HSE06 + spin-orbit coupling predicts that hole transport in BiSb3Te3S3 (Cm) has a Seebeck coefficient α for a doping density of 1e+21/cm³ at 600 K of 63 uV/K.
r2SCAN + spin-orbit coupling predicts that Fe2AlGe (P4/mmm) has a Fe orbital moment for magnetization along the c axis of 0.069 μ_B and a m_orb(Fe) for M ∥ a of 0.046 μ_B.
HSE06 gives a complex of a native O interstitial and W incorporated on the Hf sublattice (O_i–W_Hf) in m-HfO2 a binding energy E_b (positive if bound) for Fermi level at the host's own trapped hole's level of -0.86 eV.
r2SCAN+rVV10 predicts that FrRbAu4P2 (I-4m2) has an electric field gradient V_zz at Au of -61.4 ×10²¹ V/m², an electric field gradient asymmetry η at the gold nucleus of 0.41, a magnitude of C_Q(Au) of 811 MHz and a frequency of the uppermost Au NQR line of 417 MHz.
r2SCAN+rVV10 predicts that Ba2IrAuN (P4/mmm) has an electric field gradient V_zz at Ir of -60.0 ×10²¹ V/m² and an electric field gradient asymmetry η at the iridium nucleus of 0.00.
r2SCAN+U+rVV10 predicts that Mn(SO4)2 (P-1) has a minimum S–O interatomic distance of 1.41 Å and a minimum Mn–O interatomic distance of 1.87 Å.
HSE06 gives As vacancy in MgGa2SnAs4 (I-42m) (remark: further charges may be stable) a (−/+) CTL above the VBM of 0.99 eV and a (−/+) CTL below the CBM of 0.17 eV.
r2SCAN with HSE06 band edges gives vanadium incorporated on the Mo sublattice in MoO3 (Pna21) a (2+/3+) CTL above the VBM of 1.35 eV and a (2+/3+) CTL below the CBM of 1.72 eV.